Computed values

PBEsol on r²SCAN geometries predicts that one impact of a neutral 8 eV He atom on W(100) without adsorbates (incident along the normal, on a line that passes 1.86 Å from W at the top and 1.91 Å from W at the top, slab at 0 K, at the moment of the greatest force on the projectile) (remark: not checked against measurements; one trajectory, not a mean) has a P.E. w.r.t. the resting slab and a non-interacting projectile of 6.20 eV.
PBEsol on r²SCAN geometries predicts that one impact of a neutral 15 eV Ar atom on clean Si(100)-p(2×2) with buckled dimers (incident along the normal, aimed at a point 0.1 Å from the highest Si atom, on a line that passes 0.10 Å from Si at the top and 1.82 Å from Si 1.4 Å below the top, slab at 0 K, at the moment of the greatest force on the projectile) (remark: not checked against measurements; one trajectory, not a mean) has a P.E. w.r.t. the resting slab and a non-interacting projectile of 5.33 eV.
PBEsol on r²SCAN geometries predicts that one impact of a neutral 6.8 eV Xe atom on Pt(111) without adsorbates (incident at 45° from the normal, on a line that passes 1.61 Å from Pt at the top and 0.84 Å from Pt at the top, slab at 0 K, at the moment of the greatest force on the projectile) (remark: not checked against measurements; one trajectory, not a mean) has a P.E. w.r.t. the resting slab and a non-interacting projectile of 1.81 eV.
PBEsol on r²SCAN geometries predicts that one impact of a neutral 14 eV Ar atom on (0001)-oriented graphite (incident at 45° from the normal, on a line that passes 1.90 Å from C at the top and 0.92 Å from C at the top, slab at 0 K, at the moment of the greatest force on the projectile) (remark: not checked against measurements; one trajectory, not a mean) has a P.E. w.r.t. the resting slab and a non-interacting projectile of 4.24 eV.
r²SCAN predicts that one impact of a neutral 5 eV O atom on pristine (-111) facet of m-HfO2 (incident along the normal, on a line that passes 0.80 Å from O 1.2 Å below the top and 1.59 Å from Hf 1.2 Å below the top, slab at 0 K, at the moment of the greatest force on the projectile) (remark: not checked against measurements; one trajectory, not a mean) has a P.E. w.r.t. the resting slab and a non-interacting projectile of 2.69 eV.
r²SCAN gives one impact of a neutral 25 eV Ar atom on Cu(111) without adsorbates (incident along the normal, aimed at a point 0.1 Å from the middle of the widest gap between the top atoms, on a line that passes 1.36 Å from Cu at the top and 1.47 Å from Cu at the top, slab at 0 K, at the moment of the greatest force on the projectile) (remark: not checked against measurements; one trajectory, not a mean) a P.E. w.r.t. the resting slab and a non-interacting projectile of 13.14 eV.